First-principles data

| Formula | Space group | Functional | Remark | Result |
|---|---|---|---|---|
| triclinic ZnGaAlTe$_{3}$Se | P1 | HSE06 + spin-orbit coupling | - | equilibrium electron-hole pair density of the undoped crystal at 900 K 3.2e+14 per cm³ |
| tetragonal ordered CuIn$_{0.5}$Al$_{0.5}$S$_{2}$ | I-42m | r2SCAN + spin-orbit coupling | The undoped crystal's own electrons and holes change the coefficient by 10 μV/K or more up to 10¹⁸ per cm³ at 900 K, and the second set's often at heavier doping and lower temperature too. Those values hang on the gap, and on giving electrons and holes the same relaxation time. r2SCAN usually makes a gap too narrow. HSE06 gives these bands a gap of 1.75 eV | equilibrium electron-hole pair density of the undoped crystal at 600 K 8.5e+15 per cm³; equilibrium electron-hole pair density of the undoped crystal at 900 K 3.2e+17 per cm³ |
| hexagonal Ge2Sb2Te5 | P-3m1 | r2SCAN + spin-orbit coupling | The undoped crystal's own electrons and holes change the coefficient by 10 μV/K or more up to 10¹⁹ per cm³ at 300 K, up to 10²⁰ at 600 K and up to 10²⁰ at 900 K, and the second set's often at heavier doping and lower temperature too. Those values, of which some even have their sign reversed, hang on the gap, and on giving electrons and holes the same relaxation time. r2SCAN usually makes a gap too narrow. HSE06 gives these bands a gap of 0.09 eV | equilibrium electron-hole pair density of the undoped crystal at 300 K 6.5e+18 per cm³; equilibrium electron-hole pair density of the undoped crystal at 600 K 4.3e+19 per cm³; equilibrium electron-hole pair density of the undoped crystal at 900 K 1.1e+20 per cm³ |
| orthorhombic SrAg$_{2}$GeS$_{4}$ | I222 | r2SCAN + spin-orbit coupling | The undoped crystal's own electrons and holes change the coefficient by 10 μV/K or more up to 10¹⁸ per cm³ at 900 K, and the second set's often at heavier doping and lower temperature too. Those values hang on the gap, and on giving electrons and holes the same relaxation time. r2SCAN usually makes a gap too narrow. HSE06 gives these bands a gap of 1.41 eV | equilibrium electron-hole pair density of the undoped crystal at 600 K 5.1e+15 per cm³; equilibrium electron-hole pair density of the undoped crystal at 900 K 1.6e+17 per cm³ |
| trigonal SrMg$_{2}$P$_{2}$ | P-3m1 | r2SCAN + spin-orbit coupling | - | equilibrium electron-hole pair density of the undoped crystal at 900 K 2.4e+15 per cm³ |
| monoclinic BiP$_{5}$ | P2$_{1}$/m | HSE06 + spin-orbit coupling | - | equilibrium electron-hole pair density of the undoped crystal at 300 K 4.1e+19 per cm³; equilibrium electron-hole pair density of the undoped crystal at 600 K 7.6e+19 per cm³; equilibrium electron-hole pair density of the undoped crystal at 900 K 1.2e+20 per cm³ |
| trigonal ZnPdTeO$_{6}$ | P-31c | r2SCAN + spin-orbit coupling | - | equilibrium electron-hole pair density of the undoped crystal at 900 K 1.1e+16 per cm³ |
| monoclinic CsAu(NH$_{3}$) | C2/c | HSE06 + spin-orbit coupling | - | equilibrium electron-hole pair density of the undoped crystal at 600 K 3.1e+15 per cm³; equilibrium electron-hole pair density of the undoped crystal at 900 K 1.8e+17 per cm³ |
| orthorhombic NbNiAs | Pnma | HSE06 + spin-orbit coupling | - | equilibrium electron-hole pair density of the undoped crystal at 300 K 2.3e+20 per cm³; equilibrium electron-hole pair density of the undoped crystal at 600 K 3.4e+20 per cm³; equilibrium electron-hole pair density of the undoped crystal at 900 K 5.2e+20 per cm³ |
| hexagonal CaAgAs | P-62m | HSE06 + spin-orbit coupling | - | equilibrium electron-hole pair density of the undoped crystal at 300 K 8.5e+17 per cm³; equilibrium electron-hole pair density of the undoped crystal at 600 K 3.6e+18 per cm³; equilibrium electron-hole pair density of the undoped crystal at 900 K 7.7e+18 per cm³ |
| orthorhombic BaCaSi | Pnma | r2SCAN + spin-orbit coupling | The undoped crystal's own electrons and holes change the coefficient by 10 μV/K or more up to 10¹⁹ per cm³ at 600 K and up to 10²⁰ at 900 K, and the second set's often at heavier doping and lower temperature too. Those values, of which some even have their sign reversed, hang on the gap, and on giving electrons and holes the same relaxation time. r2SCAN usually makes a gap too narrow. HSE06 gives these bands a gap of 0.68 eV | equilibrium electron-hole pair density of the undoped crystal at 300 K 3e+15 per cm³; equilibrium electron-hole pair density of the undoped crystal at 600 K 7.7e+17 per cm³; equilibrium electron-hole pair density of the undoped crystal at 900 K 8e+18 per cm³ |
| tetragonal ordered Cd$_{0.5}$Zn$_{0.5}$O | P-4m2 | HSE06 + spin-orbit coupling | - | equilibrium electron-hole pair density of the undoped crystal at 900 K 8e+15 per cm³ |
| stannite Cu$_{2}$ZnGeTe$_{4}$ | - | HSE06 + spin-orbit coupling | - | equilibrium electron-hole pair density of the undoped crystal at 300 K 1.1e+17 per cm³; equilibrium electron-hole pair density of the undoped crystal at 600 K 2.6e+18 per cm³; equilibrium electron-hole pair density of the undoped crystal at 900 K 1e+19 per cm³ |
| Na2CdSn | P63/mmc | r2SCAN + spin-orbit coupling | The undoped crystal's own electrons and holes change the coefficient by 10 μV/K or more up to 10²⁰ per cm³ at 300 K, up to 10²⁰ at 600 K and up to 10²⁰ at 900 K, and the second set's often at heavier doping and lower temperature too. Those values, of which some even have their sign reversed, hang on the overlap, and on giving electrons and holes the same relaxation time. r2SCAN can close a real gap. HSE06 gives these bands no gap | equilibrium electron-hole pair density of the undoped crystal at 300 K 8.7e+19 per cm³; equilibrium electron-hole pair density of the undoped crystal at 600 K 1.1e+20 per cm³; equilibrium electron-hole pair density of the undoped crystal at 900 K 1.4e+20 per cm³ |
| BaAgAuSe2 | Cmme | r2SCAN + spin-orbit coupling | The undoped crystal's own electrons and holes change the coefficient by 10 μV/K or more up to 10¹⁸ per cm³ at 900 K, and the second set's often at heavier doping and lower temperature too. Those values hang on the gap, and on giving electrons and holes the same relaxation time. r2SCAN usually makes a gap too narrow. HSE06 gives these bands a gap of 1.26 eV | equilibrium electron-hole pair density of the undoped crystal at 600 K 9.6e+15 per cm³; equilibrium electron-hole pair density of the undoped crystal at 900 K 3.3e+17 per cm³ |
| trigonal Ba$_{3}$Bi$_{2}$MgO$_{9}$ | P-3m1 | r2SCAN + spin-orbit coupling | The undoped crystal's own electrons and holes change the coefficient by 10 μV/K or more up to 10²¹ per cm³ at 300 K, up to 10²¹ at 600 K and up to 10²¹ at 900 K, and the second set's often at heavier doping and lower temperature too. Those values, of which some even have their sign reversed, hang on the overlap, and on giving electrons and holes the same relaxation time. r2SCAN can close a real gap. HSE06 gives these bands a gap of 0.74 eV | equilibrium electron-hole pair density of the undoped crystal at 300 K 1.7e+19 per cm³; equilibrium electron-hole pair density of the undoped crystal at 600 K 4.3e+19 per cm³; equilibrium electron-hole pair density of the undoped crystal at 900 K 8e+19 per cm³ |